Computed values

Task: estimate the r2SCAN+rVV10 result for CuSb6O8(SO4)2 (P-1).
Answer: elastic stiffness C45 -4.3 GPa, elastic stiffness C46 1.4 GPa and elastic stiffness C56 -9.5 GPa

Q: What does r2SCAN+rVV10 give for C₁₈H₁₀BF₂N₃ (P1̄, No. 2)?
A: The 2p orbital population per C atom (occupied states) is 2.6, the barycentre of the filled part of the C 2p band referenced to the valence band edge E_v is -5.33 eV, the 1s orbital population per H atom (occupied states) is 0.7, the barycentre of the filled part of the H 1s band referenced to the valence band edge E_v is -6.29 eV, the 2p orbital population per B atom (occupied states) is 1.0 and the barycentre of the filled part of the B 2p band referenced to the valence band edge E_v is -7.37 eV.

Task: estimate the r²SCAN result for GaCa₂Sr (Cmcm, No. 63).
Answer: magnitude of the Ga quadrupole coupling constant 20.4 MHz and highest NQR transition frequency for Ga 11.4 MHz

Q: What does r²SCAN give for Al₂Cu₃Zr₃ (P6₃/mcm, No. 193)?
A: The CIELAB lightness is 81, the CIELAB a* is 1, the b* is 2 and the metric chroma C*_ab is 2.

Q: What does r²SCAN give for YTiB4 (P6/mmm)?
A: The maximum ρλ over the transport axes is 14.5 ×10⁻¹⁶ Ω m².

Task: estimate the r2SCAN+rVV10 result for AlCa₃P₃ (P1̄, No. 2).
Answer: E_hull 108 meV atom⁻¹, atomization energy per atom 4.18 eV/atom and volumetric mass density 2.28 g/cc

Task: estimate the r2SCAN + SOC result for CaRb₂CsBr₅ (Immm, No. 71).
Answer: valence-band spin splitting Δ_v 0.00 meV, valence-band linear Rashba/Dresselhaus spin-splitting coefficient 0.00 eV Å, CB spin splitting 0.00 meV and spin-splitting coefficient α for conduction electrons 0.00 eV Å

Q: What does r2SCAN+rVV10 give for ThCe₂Sr₃As₆ (C2/m, No. 12)?
A: The Ce–As nearest-neighbor distance is 2.94 Å, the Th–As nearest-neighbor distance is 2.98 Å and the Sr–As nearest-neighbor distance is 3.15 Å.

Q: What does r²SCAN give for GaInPdBa (R3m, No. 160)?
A: The real part of the dielectric function at 633 nm is -7.0 and the imaginary part of the dielectric constant at a wavelength of 633 nm is 9.5.

Task: estimate the r²SCAN result for HfTi2Al2 (P4/mbm).
Answer: magnetic moment 0.0 μB per atom

Task: estimate the r²SCAN result for C₅H₈N₆OS₂ (P1̄, No. 2).
Answer: r2SCAN-calculated gap in the absence of spin-orbit effects 2.28 eV

Q: What does r2SCAN+U shifted to the HSE06 gap give for BiCrNbO6 (Cmm2)?
A: The static index of refraction (electronic only) is 2.53, the electronic part of the relative permittivity (ε_el) is 6.38, the real refractive index (589 nm) is 2.54, the long-wavelength Δn is 0.242, the refractive-index anisotropy at 589 nm is 0.191 and the direct absorption edge (α = 1 μm⁻¹) is 1.65 eV.